Computed values

| formula | theory | remark | pressure [GPa] |
|---|---|---|---|
| non-crystalline Si95H5 (ρ = 2.243 g/cm³) | r²SCAN+rVV10 | a learned potential made the glass | -0.3 |